DFT results

At the r2SCAN+rVV10 on rescaled r2SCAN geometries level, a Pᵢ center in Ti₂N (titanium nitride) in P4₂/mnm (energetically preferred kick-out site, P on the N site with the N atom pushed off-lattice, P coordinated by 6 Ti, P2 molecule as P source) (remark: not checked against measurements; the lowest interstitial has a host atom off its site, which may take a high barrier to reach; in the undisturbed crystal it would dissolve less, bind to vacancies more strongly and perhaps move faster) shows an E_sol (no ZPE) of -0.52 eV and an energy of solution corrected for zero-point vibrations using r2SCAN frequencies of -0.46 eV.

At the PBEsol on r2SCAN geometries level, interstitial Ni in Ta2AlC in P63/mmc (remark: not checked against measurements) shows an E_sol(Ni) vs. bulk Ni of -0.02 eV.

According to r2SCAN+rVV10 on r2SCAN geometries, an extra Rh atom in amorphous TeO2 (charge +3, Fermi level at mid-gap, mean over cells' lowest sites) (remark: not checked against measurements; a learned potential made the glass) has a solution energy with bulk rhodium as the reference state of 1.59 eV and a solution energy relative to a free Rh atom of -4.20 eV.

At the RPBE on rescaled r2SCAN geometries level, the bound F–vacancy pair, with the vacancy on the Si site, in CoSi₂ (cobalt silicide) in Fm3̄m (F coordination: 1 Si + 2 Co, incl. E_f of the Si vacancy, μ_F from F₂(g), μ_Si from elemental Si) (remark: not checked against measurements) shows an E_sol (no ZPE) of 0.62 eV and an energy of solution corrected for zero-point vibrations using r2SCAN frequencies of 0.65 eV.

According to PBEsol on r2SCAN geometries, a Si_Ir center in IrO₂ (iridium oxide) in P4₂/mnm (remark: not checked against measurements) has a dissolution energy of Si with elemental bulk Si and Ir as reference states of -4.68 eV.

According to r2SCAN meta-GGA, S trapped at a vacancy of C in TaC in Fm-3m (S next to 6 Ta and 12 C, including the vacancy's formation, S taken from H2S with release of H2, removed C referred to the pure element) (remark: not checked against measurements) has an E_sol (no ZPE) of 1.85 eV and an E_sol (with ZPE) of 1.78 eV.

According to RPBE on r2SCAN geometries, a Be_Si center in Pd₂Si (palladium silicide) in P6̄2m (lowest-energy inequivalent site) (remark: not checked against measurements) has a dissolution energy of Be with elemental bulk Be and Si as reference states of 0.65 eV.

According to r2SCAN+rVV10 on r2SCAN geometries, Sn_i in amorphous Si₄O₅N₂ (net charge 0, mean of per-cell minimum-energy sites) (remark: not checked against measurements; a learned potential made the glass) has a solution energy with bulk tin as the reference state of 1.12 eV and a solution energy relative to a free Sn atom of -2.27 eV.

At the RPBE on r2SCAN geometries level, a Cu_Si center in Ni₂Si (nickel silicide) in Pnma (remark: not checked against measurements) shows a dissolution energy of Cu with elemental bulk Cu and Si as reference states of 1.27 eV.

At the HSE06 on r2SCAN geometries level, an extra Ni atom in amorphous AlN (charge +3, Fermi level at mid-gap, mean over cells' lowest sites) (remark: not checked against measurements; a learned potential made the glass; charge or spin leaves the guest in some cells) shows a solution energy relative to a free Ni atom of -0.04 eV.

According to PBEsol on rescaled r2SCAN geometries, a Hᵢ center in Ta₅N₆ (tantalum nitride) in P6₃/mcm (H dissolved from H₂ gas into its most stable position, adjacent to 1 N, with off-site displacement of host N) (remark: not checked against measurements; the real crystal is probably full of vacancies, unlike this ideal one) has an E_sol (no ZPE) of 0.67 eV and an energy of solution corrected for zero-point vibrations using r2SCAN frequencies of 0.88 eV.

At the RPBE on r2SCAN geometries level, a Na_Ti center in Ti₂AlC (titanium aluminum carbide) in P6₃/mmc (remark: not checked against measurements; a structure wasn't relaxed in its final electronic state) shows a dissolution energy of Na with elemental bulk Na and Ti as reference states of 4.40 eV.

At the r2SCAN+rVV10 on r2SCAN geometries level, one additional La atom in a densified amorphous SiO₂ network (net charge +2, Fermi energy at midgap, cell average over ground-state sites) (remark: not checked against measurements; the glass is a bond-switching model) shows a solution energy with bulk lanthanum as the reference state of -1.19 eV and a solution energy relative to a free La atom of -5.41 eV.

According to optB86b-vdW on r2SCAN geometries, an Os_Ti center in TiC (titanium carbide) in Fm3̄m (Δμi ≤ 0 and vacancy E_f ≥ 0 as the only bounds on the rich limits, no limits from other compounds) (remark: not checked against measurements) has a solution energy of Os under Ti-rich conditions, relative to bulk Os of 2.08 eV and a solution energy of Os under C-rich conditions, relative to bulk Os of 1.22 eV.

According to DD-PBE0 on r2SCAN geometries, Rh_i in amorphous Ge₂As₃Se₅ (net charge +2, Fermi energy at midgap, cell average over ground-state sites) (remark: not checked against measurements; a learned potential made the glass; the guest binds to a flaw of the glass in some cells; charge or spin leaves the guest in some cells; the glass settled further in some cells) has a solution energy relative to a free Rh atom of -4.39 eV.

At the r2SCAN+rVV10 on rescaled r2SCAN geometries level, interstitial O in Ti2CN in I41/amd (most stable site, O takes a site of N and pushes that atom out, O next to 6 Ti and 1 C, one N atom moved from its own site to a site of C, host C displaced off the lattice sites, O taken from H2O with release of H2) (remark: not checked against measurements; the lowest interstitial has a host atom off its site, which may take a high barrier to reach; in the undisturbed crystal it would dissolve less, bind to vacancies much more strongly and perhaps move faster) shows an E_sol (no ZPE) of 3.15 eV and an energy of solution corrected for zero-point vibrations using r2SCAN frequencies of 2.92 eV.